{"compound": "tetragonal TiCuSb", "space_group": "I4/mmm, no. 139", "method": "r2SCAN meta-GGA", "Cu quadrupolar coupling constant C_Q (absolute value) [MHz]": 14.5, "highest-frequency Cu NQR line [MHz]": 7.43, "V_zz(Sb) [×10²¹ V/m²]": 6.03, "(V_xx − V_yy)/V_zz at the Sb site": 0.00, "Sb quadrupolar coupling constant C_Q (absolute value) [MHz]": 79.2, "highest-frequency Sb NQR line [MHz]": 23.8}
{"compound": "orthorhombic Sr₂ZnAsP", "space_group": "Cmc2₁, no. 36", "method": "r2SCAN+rVV10", "As quadrupolar coupling constant C_Q (absolute value) [MHz]": 83.6, "highest-frequency As NQR line [MHz]": 44.6, "V_zz(P) [×10²¹ V/m²]": 5.80, "(V_xx − V_yy)/V_zz at the P site": 0.90}
{"compound": "hexagonal Sc₂Fe₃Ru", "space_group": "P6₃/mmc, no. 194", "method": "r2SCAN meta-GGA", "V_zz(Ru) [×10²¹ V/m²]": -5.83, "(V_xx − V_yy)/V_zz at the Ru site": 0.00, "Ru quadrupolar coupling constant C_Q (absolute value) [MHz]": 64.8, "highest-frequency Ru NQR line [MHz]": 19.4}
{"compound": "Ca2Cu3As4", "space_group": "Ibam", "method": "r2SCAN meta-GGA", "small-sphere absorption in water over the 400–700 nm range [μm²/μm³]": 12, "small-sphere absorption in water over the 700–1350 nm range [μm²/μm³]": 7.8}